DFT results

compound	space group	method	formation energy per atom [eV atom⁻¹]
BaCa4Bi2O2	Pmm2, orthorhombic	hybrid DFT (HSE06)	-1.79
LaRu2Al2B	P4/mmm	BEEF-vdW	-0.63